At the r²SCAN on HSE06 geometries level, Sb on the N site in aluminium nitride (charge +1, spin 1/2, about C3v symmetry, nucleus: Al with 3 N at 1.86 to 1.87 Å and 1 Sb at 2.39 Å, 2.39 Å from the atom with the most spin, mean of 3 alike) shows a ²⁷Al nuclear quadrupole coupling constant (NQCC) of 6.33 MHz and a Voronoi spin population of the atom of 0.016 electrons.

At the r²SCAN on HSE06 geometries level, a defect pair of C on the O site and Ga on the Al site in sapphire (aluminum(III) oxide) (charge -1, spin 1/2, about C1 symmetry, nucleus: Al with 5 O at 1.88 to 2.05 Å and 1 C at 1.89 Å, 1.89 Å from the atom with the most spin) shows a ²⁷Al nuclear quadrupole coupling constant (NQCC) of -15.3 MHz and a Voronoi spin population of the atom of 0.011 electrons.